{"compound": "metal-insulator-metal stack (amorphous SiO2, TiN(001) electrodes, O excess of 1.7 atoms/nm²)", "system": "Si atom (bonded to 5 O at 1.71 to 1.90 Å and 1 N at 1.98 Å; bonded to the added O; 2.1 Å into the amorphous SiO2 from the electrode's outer plane) at interstitial O (2.0 Å into the amorphous SiO2 from the electrode's outer plane) in a stack", "method": "PBEsol ΔSCF on r2SCAN geometries", "remark": "atoms' shifts narrowly missed their lab check; one small model of the interface; the oxide's binding energies are probably too high", "core-level Si 2p binding energy (from the Fermi level, calibrated to one measured line) [eV]": 102.72}
{"compound": "pristine W(110)", "system": "reaction [C2H5O]* + Hf(MeCp)2Me(OMe) → Me* + [C2H5O]Hf(MeCp)2(OMe) (Hf(MeCp)2Me(OMe) = methoxo(methyl)bis(methylcyclopentadienyl)hafnium) at a full inhibitor layer of ethanol (bound by EtOH → C2H5O* + ½ H2; 6.7 per nm²), 1.48 nm² cell", "method": "rev-vdW-DF2//r2SCAN+rVV10", "remark": "not checked against measurements; a higher saddle may lie on the way; an inhibitor lifts off the surface, over an unknown barrier; includes a rearrangement of the surface; the top may be a constrained point on the way into the layer", "transition-state energy (relative to the separated reactants) [eV]": 2.40}